r²SCAN run on ordered Ge0.5Si0.5O2 [I-4] finished: electronic permittivity by r2SCAN = 2.37
r²SCAN run on KSrNb2O6F [Immm] finished: electronic permittivity by r2SCAN = 3.64
r²SCAN run on AgMgInSe3 [C2221] finished: electronic permittivity by r2SCAN = 6.26
r²SCAN run on CaAs2O6 [P-31m] finished: electronic permittivity by r2SCAN = 3.36
r²SCAN run on Ca5(PO4)3F [P63/m] finished: electronic permittivity by r2SCAN = 2.76; vs experiment: electronic permittivity 2.67 (apatite, along c)
r²SCAN run on Zn2SiS4 [I-42m] finished: electronic permittivity by r2SCAN = 5.12
r²SCAN run on Ga5As3S3 [Cm] finished: electronic permittivity by r2SCAN = 8.15
r²SCAN run on ordered Mg0.5Hg0.5SiP2 [I-4] finished: electronic permittivity by r2SCAN = 9.74
r²SCAN run on ZnSc2Se4 [Fd-3m] finished: electronic permittivity by r2SCAN = 8.01
r²SCAN run on KCuS [Pnma] finished: electronic permittivity by r2SCAN = 3.69
r²SCAN run on ordered MgSe0.75S0.25 [R3m] finished: electronic permittivity by r2SCAN = 4.13
r²SCAN run on WS2 [P63/mmc] finished: electronic permittivity by r2SCAN = 11.34; vs experiment: WS2 (3R, R3m): electronic permittivity 6.8 (along c, from reflectance at 0.83 um, at liquid-nitrogen temperature)